Calculated properties

* YSc2InN4 [I4/mmm, tetragonal], under uniaxial strain of +1.5% in the [100] direction: PET-MAD-S 1.6 (machine-learned potential) (remark: without LO-TO splitting) top zone-centre optical mode 542 cm^-1
* WZ AlAs: GW (G₀W₀@PBE) calculated VBM–CBM gap 2.3 eV; vs experiment: AlAs (F-43m): band gap = 2.2 eV (0 K)
* Pt3PdGe2Si2 [Pm, monoclinic], biaxially strained by +0.75% in the (010) plane: PBE density of states N(E) averaged over approximately EF ± 0.2 eV 0.271 states/eV per atom
* W3MoS6Se2 [Imm2, orthorhombic], biaxially strained by +2% in the (010) plane: PET-MAD-S 1.6+D3(BJ) (machine-learned potential) cell volume per atom 19 Å^3/atom
* DyCr6Ge6 [P6/mmm, hexagonal]: PBE cell volume per atom 14 Å^3/atom
* VAlS3 [R32, rhombohedral]: PBEsol net magnetic moment μ 0.4 μB per atom
* YScO3 [R-3c], on the lattice of YLuO3: PBEsol mh* (harmonic average over directions) 0.773 m0
* Ti4CN3 [C2/m, monoclinic], under uniaxial strain of +1.6% in the [100] direction: PBEsol longest C–X distance (X = first-shell neighbor) 2.114 Å, average Poisson strain -0.357 %